DFT results

Calculations on CH3F adsorbed on Al-terminated θ-CuAl2(001) with RPBE//rev-vdW-DF2 (remark: the same calculation in rev-vdW-DF2 missed its lab check) yield an adsorption energy E_ads (negative = bound) of 0.09 eV and a formation energy relative to CH₄(g), HF(g) and H₂(g) of 1.30 eV. With ωB97M-V//r2SCAN+rVV10, we obtain for SiH₄ on clean monoclinic WO₃(001) (not dissociated, surface concentration 0.92E14 cm-2) (remark: not checked against measurements; at best metastable, as a reacted form is lower in r2SCAN+rVV10) an adsorption energy (negative if bound) of -0.48 eV. With r2SCAN+rVV10//rev-vdW-DF2, we obtain for CH3 adsorbed on Ru(0001) (remark: the same calculation in rev-vdW-DF2 missed its lab check) an adsorption energy E_ads (negative = bound) of -2.46 eV and a formation energy relative to CH₄(g) and H₂(g) of -0.12 eV. With r2SCAN+rVV10, we obtain for C5Me5H adsorbed on hydroxylated α-Al2O3(0001), with 15.3 bridging OH per nm² (coverage 0.73 per nm², intact) (remark: not checked against measurements) an adsorption energy (negative if bound) of -1.00 eV. With rev-vdW-DF2//r2SCAN+rVV10, we obtain for adsorbed Si₂Cl₆ on hydroxylated hexagonal-phase La₂O₃(0001) with a hydroxyl density of 10.0 OH nm⁻² (not dissociated, surface concentration 0.83E14 cm-2) (remark: not checked against measurements; one of several forms of this termination; the surface is metastable, as it has a lower form; at best metastable, as a reacted form is lower in r2SCAN+rVV10; a bond of the surface opens) an adsorption energy (negative if bound) of -2.40 eV. Calculations on adsorbed NH₃ on Ge(111):Cl with every surface Ge site bearing one Cl (not dissociated, surface concentration 0.80E14 cm-2) with rev-vdW-DF2//r2SCAN+rVV10 (remark: not checked against measurements) yield an adsorption energy (negative if bound) of -0.13 eV. Calculations on RuCp2 adsorbed on AlN(0001), with NH2 on three in four of the top Al atoms and NH3 on the rest (not dissociated, surface concentration 1.00E14 cm-2) with HSE06-D3//r2SCAN+rVV10 (remark: not checked against measurements; the slab has an unscreened polarization field) yield an adsorption energy (negative if bound) of -0.55 eV. Calculations on Hf(MeCp)2Me(OMe) adsorbed on bare α-MoO3(010) (not dissociated, surface concentration 0.77E14 cm-2) with rev-vdW-DF2//r2SCAN+rVV10 (remark: not checked against measurements; electrons probably enter the slab's conduction band, so it's sensitive to the cell and method; at best metastable, as a reacted form is lower in r2SCAN+rVV10) yield an adsorption energy (negative if bound) of -0.98 eV. With ωB97M-V//r2SCAN+rVV10, we obtain for octafluorocyclobutane adsorbed on hydroxylated wurtzite ZnO(10-10), with 3.0 terminal OH, 3.0 bridging OH and 3.0 H2O per nm² (not dissociated, surface concentration 0.75E14 cm-2) (remark: not checked against measurements) an adsorption energy (negative if bound) of -0.51 eV. With rev-vdW-DF2//r2SCAN+rVV10, we obtain for C₂H₆ adsorbate on a substrate-free MoS₂ monolayer (not dissociated, surface concentration 0.72E14 cm-2) (remark: not checked against measurements) an adsorption energy (negative if bound) of -0.19 eV. With RPBE, we obtain for F adatom on a bare Co(0001) slab (at an adsorbate coverage of 1.19 per square nanometre) (remark: the same calculation in r2SCAN+rVV10 missed its lab check) an adsorption energy (negative if bound) of -3.93 eV and an adsorption energy relative to ½ F₂ of -2.95 eV. Calculations on atomic F adsorbed on bare Cu(111) (coverage 1.14 per nm²) with r2SCAN+rVV10 (remark: this method missed its lab check) yield an adsorption energy (negative if bound) of -4.05 eV and an adsorption energy relative to ½ F₂ of -3.19 eV.